r²SCAN+rVV10 run on α-cristobalite SiO2(101) with 4.9 single silanols per nm², reaction O-SiH2(NEt2)* + O3 → O-SiH2(NEtCHMe-OOOH)* (oxidant's insertion; following O-H* + SiH2(NEt2)2 → O-SiH2(NEt2)* + HNEt2; the grafted Si is bonded to one O of the surface), 1.63 nm² cell (remark: other bonds change too) finished: zero-point contribution to the activation energy from an intermediate = -0.05 eV, zero-point correction to ETS, with the separated reactants as the zero of energy = -0.04 eV, zero-point vibrational energy (ZPVE) correction to the reaction energy of the product relative to the separated reactants = 0.10 eV
r²SCAN+rVV10 run on Cu(110) clean surface, reaction Ti(NMe2)4 → Ti(NMe2)3* + NMe2* (dissociative adsorption), 1.08 nm² supercell (remark: a structure isn't fully relaxed; crowded by its periodic images) finished: zero-point vibrational contribution to the activation energy out of the adsorbed precursor state = -0.03 eV, zero-point correction to ETS, with the separated reactants as the zero of energy = -0.03 eV
r²SCAN+rVV10 run on CaF2(111), ligand transfer F* + TiCl4 → Cl* + TiFCl3, which hands Cl to a top Ca atom (originally bonded to 7 F), 1.52 nm² cell finished: ZPE correction to Ea (from the adsorbed state) = 0.01 eV, ZPE(TS) − ZPE(separated reactants) = 0.04 eV, ΔZPE_ads (before reaction) = 0.03 eV, zero-point energy correction to the reaction energy, from separated reactants to separated products = 0.01 eV
r²SCAN+rVV10 run on hydroxylated anatase TiO2(001), with 4.7 terminal OH per nm², reaction O-H* + O-Ti(OH)3* → (O)2Ti(OH)2* + H2O (condensation; following O-H* + TiCl4 → O-TiCl3* + HCl and then O-TiCl3* + H2O → O-TiCl2(OH)* + HCl and then O-TiCl2(OH)* + H2O → O-TiCl(OH)2* + HCl and then O-TiCl(OH)2* + H2O → O-Ti(OH)3* + HCl; the grafted Ti is bonded to two O of the surface), 1.28 nm² cell finished: zero-point correction to the activation barrier = -0.07 eV, ZPE correction to the reaction energy, with separated products as the final state = -0.07 eV
r²SCAN+rVV10 run on HfF4(-111) surface, ligand transfer F* + HCl → Cl* + HF, which hands Cl to a top Hf atom (originally bonded to 6 F), 1.78 nm² supercell finished: ZPE correction to Ea (from the adsorbed state) = -0.05 eV, ZPE(TS) − ZPE(separated reactants) = 0.02 eV, ΔZPE_ads (before reaction) = 0.07 eV, zero-point energy correction to the reaction energy, from separated reactants to separated products = 0.05 eV
r²SCAN+rVV10 run on Ge(110):H (1 H per top Ge), etch step Br2(g) → Br (on a further Ge and a further Ge) + Br (on a further H), with the surface's Ge-Ge and Ge-H parted, which frees HBr (the first reaction of Br2 near the Ge-Ge back bond of (*Ge)(*GeH)2GeH), cell area 1.36 nm² finished: barrier ZPE correction (referenced to the adsorbed initial state) = 0.00 eV, ZPE correction to ETS (referenced to the separated reactants) = 0.01 eV, zero-point vibrational energy (ZPVE) correction to the pre-reaction adsorption energy = 0.01 eV, change in zero-point energy from the separated reactants to the product = 0.02 eV
r²SCAN+rVV10 run on Si(110):H (1 H per top Si), etch step (*Si)(*SiH)2Si• + C2F6(g) → (*Si)(*SiH)2SiF + CF3(CF2)(g) (the dangling bond taking F from C2F6), cell area 1.25 nm² finished: barrier ZPE correction (referenced to the adsorbed initial state) = -0.07 eV, ZPE correction to ETS (referenced to the separated reactants) = -0.06 eV, zero-point vibrational energy (ZPVE) correction to the pre-reaction adsorption energy = 0.01 eV, zero-point energy correction to the reaction energy from separated reactants to separated products = -0.05 eV
r²SCAN+rVV10 run on otherwise clean Si0.5Ge0.5(001)-2×1, strained to the lattice of Si (−2.0%), reaction SbH* → Sb* + H* (decomposition of an adsorbed fragment; the group's H moves to a surface Ge atom that is bonded to its site) bridging neighbouring atoms of two dimers in one row (Si and Si), 2.36 nm² cell (remark: one random arrangement of the alloy; the reference surface relaxed to a lower form) finished: zero-point correction to the activation barrier = -0.06 eV, change in the calculated reaction energy on including ZPE = 0.03 eV
r²SCAN+rVV10 run on β-Si3N4(0001) with respective NH2 and NH surface densities of 6.0 and 6.0 nm⁻², reaction N-H* + As(NMe2)3 → N-As(NMe2)2* + HNMe2 (first ligand exchange), cell area 1.50 nm² finished: ZPVE correction to ΔE‡ referenced to the adsorbed reactants = -0.05 eV, ΔZPE‡ relative to the separated reactants = -0.05 eV, ΔZPE of adsorption prior to reaction = 0.00 eV, zero-point energy correction to the reaction energy (separated reactants to separated products) = -0.01 eV
r²SCAN+rVV10 run on hydroxylated α-Al2O3(0001), with 5.1 terminal OH and 5.1 bridging OH per nm², reaction O-H* + Si2Cl6 → O-Si(SiCl3)Cl2* + HCl (first ligand exchange; SiCl3 = trichlorosilyl), 1.37 nm² cell finished: ZPVE correction to ΔE‡ referenced to the adsorbed reactants = 0.00 eV, ΔZPE‡ relative to the separated reactants = 0.02 eV, ΔZPE of adsorption prior to reaction = 0.02 eV, zero-point energy correction to the reaction energy (separated reactants to separated products) = -0.09 eV
r²SCAN+rVV10 run on hydroxylated bixbyite In2O3(111) (3.4 bridging OH nm⁻²), reaction O-SnBr3* + H2O → O-SnBr2(OH)* + HBr (co-reactant's ligand exchange; following O-H* + SnBr4 → O-SnBr3* + HBr; the grafted Sn is bonded to one O and one OH of the surface), 1.78 nm² supercell finished: zero-point vibrational contribution to the activation energy out of the adsorbed precursor state = -0.16 eV, zero-point correction to ETS, with the separated reactants as the zero of energy = -0.04 eV, zero-point vibrational energy (ZPVE) correction to the adsorption energy of the reactant before it reacts = 0.11 eV, zero-point energy correction to the reaction energy from the separated reactants to the separated products = -0.05 eV
r²SCAN+rVV10 run on unpassivated GaSb(110) surface, etch step *GaCl + HCl(g) → *GaCl-Cl + H (on 1 Sb) (HCl splitting its H-Cl bond; once the site has reacted with 1 HCl), cell area 1.58 nm² (remark: the saddle covers only a later part of the step) finished: barrier ZPE correction (referenced to the adsorbed initial state) = -0.08 eV, ZPE correction to ETS (referenced to the separated reactants) = -0.05 eV